1. bond scission of adsorbed SiH₃OCH₃ that gives CH₃O* and SiH₃* on the Si-terminated (101̄2) surface of TaSi₂: harmonic transition-state theory on rev-vdW-DF2 (remark: this method missed its lab check on barriers) 200 °C forward rate constant, log10(k/s⁻¹) 10.9, 300 °C forward rate constant, log10(k/s⁻¹) 11.1, 400 °C forward rate constant, log10(k/s⁻¹) 11.3, log10 of the reverse rate constant in s⁻¹ at 300 °C, per site at unit coverages 8.1, log₁₀ of the surface reaction probability per collision from the gas phase at 300 °C 0.0